At the PBE+D3(BJ) level, BiAsSe<sub>2</sub>Te (space group R3m, No. 160) shows an incompressibility of 43 GPa.
According to GLLB-SC, boron subphosphide (space group R-3m, No. 166) ((10-10) in-plane biaxial strain of +1%) has a theoretical bandgap of 3.57 eV. In the lab, unstrained B6P (boron carbide type, R-3m) shows a band gap of 3.3 eV (300 K, indirect, E perpendicular to c, optical absorption).
According to GFN1-xTB (tight binding), B<sub>2</sub>PAs (space group P-4m2, No. 115) has a C<sub>33</sub> of 289.4 GPa, a C<sub>44</sub> of 155.3 GPa, a Poisson's ratio (Voigt–Reuss–Hill average) of 0.174, a Vickers hardness (empirical model) of 19.82 GPa, a longitudinal acoustic velocity (polycrystalline average) of 8.872 km/s and a polycrystalline shear wave velocity of 5.575 km/s.
According to PBEsol, Mn<sub>2</sub>CuSbSe<sub>4</sub> (space group Cm, No. 8) has a mean Sb-site bond distance (CN = 5) of 2.859 Å.